DFT results

* amorphous indium gallium zinc oxide with an atomic ratio of In:Ga:Zn = 1:3:6, Ga atom (neighbours O at 1.84, 1.86 and 1.90 Å; H at 1.53 Å; nearest metal Zn at 2.99 Å; 1.53 Å from the defect) at an O vacancy holding two H (charge 0; as two H on metals; the missing O was bonded to 1 In, 1 Ga and 1 Zn; nearest metals Ga at 2.2 Å, Zn at 2.2 Å, In at 2.3 Å, Zn at 3.3 Å and Zn at 3.5 Å): r²SCAN (remark: not checked against measurements; a learned potential made the glass; with the core hole its sign may differ) initial-state Ga 1s core-level binding energy shift relative to the Ga average in the defect-free film -0.19 eV, initial-state Ga 1s core-level binding energy shift relative to the same atom in the defect-free structure -0.48 eV